Calculated properties

ZrScAu2 (P4mm) by r2SCAN (remark: doubtful: the cell and its end members may not have kept one structure) → energy of mixing ΔE<sub>mix</sub> (reference states: ZrAu and ScAu, both in space group P4/nmm) 50.60 meV atom⁻¹